Calculated properties

At the r²SCAN+rVV10 level, an O atom (bonded to C and Ti; one of 4 alike) of intact adsorbed Ti(OEt)4 on (101) face of alpha-cristobalite SiO2 carrying 4.9 hydroxyls per square nanometre as single silanols (adsorbate coverage of 0.61 per nm²) shows a d(O–C) of 1.41 Å, a d(O–Ti) of 1.79 Å and a perpendicular height above the outermost heavy atom of the adsorbate-free substrate of 2.8 Å.